Calculated properties

DFT (r2SCAN) gives the (010) surface of TiRu6Al5 [Cmmm] (12.7 Å film) a near-Fermi-level density of states (DOS, window half-width ≈ 0.2 eV) of 0.815 states/eV per atom.
hybrid DFT (HSE06) predicts that a film with its surfaces parallel to the (010) planes of Hf3In2PdPt2Zn (t_film ≈ 13 Å, surface ∥ parent {10-10}_hex, Tl replacing the outermost In) has a near-Fermi-level density of states (DOS, window half-width ≈ 0.2 eV) of 0.480 states/eV per atom.
DFT (LDA) predicts that a sheet of TaSnSSe3 [Pm] (1 layer) has a near-Fermi-level density of states (DOS, window half-width ≈ 0.2 eV) of 0.404 states/eV per atom.
HSE12 gives Ge2LaMnNb [I-4m2, tetragonal] a near-Fermi-level density of states (DOS, window half-width ≈ 0.2 eV) of 0.200 states/eV per atom, a spin polarization P close to the Fermi level of -42.54 % and a largest local magnetic moment (spin contribution) of 4.146 μ_B.
DFT-PBEsol predicts that a CGaHf2(11-20) slab [P6_3/mmc, hexagonal] (film thickness 6.5 Å) has a near-Fermi-level density of states (DOS, window half-width ≈ 0.2 eV) of 0.671 states/eV per atom.
DFT (r2SCAN) gives a Sc3Te4(0 0 1) slab [C2/m, monoclinic] (film thickness 18.8 Å) a near-Fermi-level density of states (DOS, window half-width ≈ 0.2 eV) of 0.507 states/eV per atom.
HSE12s gives a PdSr2(1 0 1) slab [I4/mcm, tetragonal] (film thickness 7.6 Å) (remark: doubtful: the cell's symmetry or starting geometry may have kept it from a lower structure) a near-Fermi-level density of states (DOS, window half-width ≈ 0.2 eV) of 0.633 states/eV per atom.
optB86b-vdW predicts that a Bi2Ti(1 0 1) slab [I4/mcm, tetragonal] (film thickness 4.5 Å) has a near-Fermi-level density of states (DOS, window half-width ≈ 0.2 eV) of 0.790 states/eV per atom.